The (110) surface of elpasolite Cs2KScCl6 (d_slab = 15.7 Å) was studied in LDA (remark: doubtful: it includes the strain energy of another functional's geometry), where its surface energy per unit area equals 0.22 J/m^2. The (001) surface of Nb3N5 in Cmcm, #63 (d_slab = 10.3 Å) was studied in LDA (remark: doubtful: it includes the strain energy of another functional's geometry), where its surface energy per unit area equals 1.88 J/m^2. Within EAM (force field), the (100) surface of Ni3Fe in I4/mmm, #139 (d_slab = 3.5 Å) is found to have a surface energy per unit area of 1.82 J/m^2. The (11-20) surface of Si2CGe in P3m1, #156 (d_slab = 8.5 Å) was studied in GGA-PBE (remark: doubtful: it includes the strain energy of another functional's geometry), where its surface energy per unit area equals 0.11 J/m^2.